Simulation summary

DFT (r2SCAN) run on CsKCdPbO4 (P2/m, monoclinic) (remark: doubtful) finished: harmonic mean of the directional hole effective masses = 1.221 m0
DFT (PBEsol) run on InSnI3 (R-3) finished: harmonic mean of the directional hole effective masses = 0.323 m0
DFT (r2SCAN) run on Sr3PbBa2B2N6 (I4mm, tetragonal) (remark: doubtful) finished: harmonic mean of the directional hole effective masses = 0.714 m0
rVV10 run on ordered HfS1.5Se0.5 (Pm, monoclinic), nanosheet, 1 monolayer finished: harmonic mean of the directional hole effective masses = 0.236 m0
DFT (PBEsol) run on Ba2CaB2S6 (C2/m, monoclinic) finished: harmonic mean of the directional hole effective masses = 0.646 m0
DFT (PBEsol) run on YSc2InN4 (P2/m, monoclinic) finished: harmonic mean of the directional hole effective masses = 0.396 m0, Hill shear modulus = 125.2 GPa, E_VRH = 308.1 GPa, polycrystalline Poisson's ratio ν (Hill average) = 0.230, polycrystalline P-wave velocity = 7.785 km s⁻¹, aggregate shear-wave velocity VS = 4.611 km s⁻¹
DFT (PBEsol) run on Ag2InBSe4 (I-4) finished: harmonic mean of the directional hole effective masses = 0.611 m0
DFT (LDA) run on ordered Sr0.5Ca0.5BiO3 (R3, rhombohedral) finished: harmonic mean of the directional hole effective masses = 1.175 m0
optB86b-vdW run on Li3BrI2 (Imm2) (remark: doubtful) finished: harmonic mean of the directional hole effective masses = 1.216 m0
SOGGA11 run on Rb3Li3Zn2CdS6 (F222, orthorhombic) (remark: doubtful) finished: harmonic mean of the directional hole effective masses = 1.063 m0
N12 run on zirconium disulfide (R-3m, rhombohedral), nanosheet, 3-layer finished: harmonic mean of the directional hole effective masses = 0.290 m0
PBEsol+D3(BJ) run on Sb2SSeI2 (Pm) finished: harmonic mean of the directional hole effective masses = 1.991 m0
rVV10 run on CaCdI4 (C2/m, monoclinic), nanosheet, 2-layer (remark: doubtful) finished: harmonic mean of the directional hole effective masses = 0.723 m0
DFT (r2SCAN) run on ordered Hf0.5Ti0.5NiSi0.75Ge0.25 (Cm, monoclinic) finished: harmonic mean of the directional hole effective masses = 0.780 m0, formation energy referenced to the R3m phases of HfTiNi2Si2 and HfTiNi2Ge2 = 3.205 meV per atom
DFT (r2SCAN) run on LaAlGeO5 (C2/c, monoclinic) finished: harmonic mean of the directional hole effective masses = 2.703 m0
DFT (PBEsol) run on ordered AlP0.5Sb0.5 (Fdd2, orthorhombic) finished: harmonic mean of the directional hole effective masses = 0.296 m0
HLE17 run on InSnBr3 (R-3) finished: harmonic mean of the directional hole effective masses = 0.762 m0
DFT (r2SCAN) run on IrSbP (P21/c, monoclinic) finished: harmonic mean of the directional hole effective masses = 0.321 m0
SOGGA run on Ra4Mg4SbP3H4 (P3m1) finished: harmonic mean of the directional hole effective masses = 0.592 m0, formation energy referenced to the P3m1 phases of RaMgPH and RaMgSbH = 7.914 meV per atom
DFT (PBEsol) run on ordered Mg0.25Hg0.5Zn0.25Se (I-42m, tetragonal) (remark: doubtful: the gap is so narrow that the bands may be inverted) finished: harmonic mean of the directional hole effective masses = 0.082 m0
DFT (PBEsol) run on Ba4As2S (Fd-3m, cubic) finished: harmonic mean of the directional hole effective masses = 1.343 m0
DFT (r2SCAN) run on Sr3In2As4 (C2/m, monoclinic) finished: harmonic mean of the directional hole effective masses = 0.427 m0
MS2 run on HgIn2PbBr4 (C2/m) finished: harmonic mean of the directional hole effective masses = 0.614 m0
r2SCAN+D3(BJ) run on BaZnTiSe4 (P4/nbm, tetragonal) finished: harmonic mean of the directional hole effective masses = 0.759 m0